Simulation summary

We ran DD-PBE0 on HSE06 geometries on a substitutional Pd impurity at the Al site in wurtzite aluminum nitride (charge -1, spin 1, about Cs symmetry, nucleus: N with 4 Al at 1.90 to 1.91 Å, 3.04 Å from the atom with the most spin) and found that its isotropic part of the nitrogen-14 hyperfine tensor is 4.25 MHz, its dipolar hyperfine coupling T of ¹⁴N (A∥ = A_iso + 2T) is 0.81 MHz, its quadrupolar coupling constant CQ for nitrogen-14 is 0.15 MHz and its spin-up minus spin-down electron count in the atom's Voronoi cell is 0.032 electrons.